Calculations on a neutral Si vacancy (V_Si) (next to 4 Hf, 4 Si and 1 Ti) in monoclinic HfTiNbSi₆ (hafnium titanium niobium silicide) (space group #8) (36-atom cell) with DFT (LDA) yield a density of states within about 0.4 eV of the Fermi level of 0.609 states/eV per atom.
Calculations on the (010) surface of FePt3Ga (space group C2/c) (7.2 Å film) with hybrid DFT (HSE06) yield a net magnetic moment of 0.87 μB/atom.
Calculations on Mo3MnAl2C2 (space group P3m1) with DFT (PBEsol) yield a density of states within about 0.2 eV of the Fermi level of 0.468 states/eV per atom, a spin polarisation near the Fermi level of -25.78 %, a shear modulus (Hill average) of 120.7 GPa, a Young's modulus (Hill average) of 301.6 GPa, an elastic constant C11 of 344.7 GPa and an elastic constant C12 of 102.4 GPa.
Calculations on Si substituting for Al in GaAlB2As4 (space group Amm2) (1 in 4) with DFT (r2SCAN) yield a substitution energy of 1.62 eV.